{"formula": "InAl₅As₆", "sg": "C222", "xc": "PET-OMAD-S (machine-learned potential)", "volume [Å³/atom]": 23.7}